First-principles data

- SrZr2N2S2 in Immm: r2SCAN density ρ 4.48 g/cm³, atomisation energy per atom 6.13 eV atom⁻¹
- PdO2 in Pbcn, non-spin-polarized: r2SCAN formation energy from the elements -0.43 eV atom⁻¹
- Sr2CaH6 in Pnma: r2SCAN density ρ 2.96 g/cm³
- Ba6Ni5O15 in R32: r2SCAN+U (remark: the magnetic order is undecided) total magnetic moment per atom 0.08 μB/atom
- Ba4MnTi3(BO3)8 in R-3c: r2SCAN+rVV10 (remark: the magnetic order is undecided) maximum local magnetic moment 2.50 μ_B, μ_0M_s 0.07 T, ferromagnetic stabilization energy relative to the lowest competing magnetic order 0.0 meV per magnetic atom
- Mn3Co2Ge5 in P2/m: r2SCAN volume 15.1 Å³ per atom
- In2WO5 in P21/c: r2SCAN calculated E_gap 0.73 eV
- (0001)-oriented Bi2GeSe4 surface in R-3m: r2SCAN+rVV10 γ_surf 0.15 J m-2
- SbTeSe in C2/m: HSE06 calculated E_gap 0.00 eV
- Sr2AuHg in Fm-3m: r2SCAN+rVV10 bulk elastic modulus 41 GPa
- TaWCo4B2 in Amm2: r2SCAN volume 10.5 Å³ per atom
- Cu3AlP2 in R-3m: r2SCAN+rVV10 density ρ 5.35 g/cm³, formation energy with respect to competing phases 247 meV/atom, atomisation energy per atom 3.93 eV atom⁻¹, electronic DOS g(EF) 0.36 per eV per atom
- CaNiScO4 in P212121: r2SCAN+U density ρ 4.37 g/cm³, formation energy with respect to competing phases 59 meV/atom
- CuAl2VN4 in I-42m: r2SCAN total magnetic moment per atom 0.00 μB/atom
- ScPdB in P-62m: r2SCAN density ρ 6.67 g/cm³, formation energy with respect to competing phases 237 meV/atom, atomisation energy per atom 5.44 eV atom⁻¹, electronic DOS g(EF) 0.45 per eV per atom
- Ti3MoAl2 in P-3m1: r2SCAN bulk elastic modulus 146 GPa
- Ti3Ag2Ge3 in P21/c: r2SCAN density ρ 7.18 g/cm³, formation energy with respect to competing phases 71 meV/atom, atomisation energy per atom 4.36 eV atom⁻¹, electronic DOS g(EF) 0.43 per eV per atom
- Sr3La2Sb4 in Pc: HSE06 calculated E_gap 0.63 eV
- (1 3 0)-oriented Be15Al4O21 surface in Cm: r2SCAN (remark: may be polar) γ_surf 1.71 J m-2
- Ta3Ni2Ga in C2/m: r2SCAN density ρ 13.89 g/cm³, formation energy with respect to competing phases 8 meV/atom, atomisation energy per atom 6.32 eV atom⁻¹, electronic DOS g(EF) 0.62 per eV per atom
- CsAlTe2 in C2/c: r2SCAN+rVV10 volume 40.0 Å³ per atom
- MgGeBi2 in P-4m2: r2SCAN+rVV10 formation energy from the elements 0.09 eV atom⁻¹
- Ag3RuS8 in P2/m: optB86b-vdW total magnetic moment per atom 0.00 μB/atom
- KNaW2O6 in P4/mmm: r2SCAN volume 11.9 Å³ per atom
- Ca7Cu17O24 in Pmm2: r2SCAN+U (remark: not an altermagnet) transport spin polarization for the optimal current direction 0.00 %, largest altermagnetic band splitting 0.00 eV, mean altermagnetic band splitting 0.000 eV
- Li4SnTe4 in Pnma: HSEsol total magnetic moment per atom 0.00 μB/atom
- (0001)-oriented Sc4NbS8 surface in R-3m: r2SCAN γ_surf 0.43 J m-2
- Nb2VO7 in P21/c: r2SCAN+U+rVV10 volume 11.2 Å³ per atom
- Ba2Ge2Bi in C2/m: r2SCAN total magnetic moment per atom 0.00 μB/atom
- CrTi2O6 in P-421m: r2SCAN+U volume 10.1 Å³ per atom
- Ti15CrC16 in Im-3m, double counting: fixed, bands: pbesol, kelvin: 600: PBEsol+DMFT at 600 K with a fixed double counting proportion of states on the magnetic ions at the poorer edge of the DMFT band gap, defined as 0 if the gap is absent or set by a broad band 0.00 %
- LuNbO3 in Pbca: r2SCAN+rVV10 calculated lowest direct bandgap 1.67 eV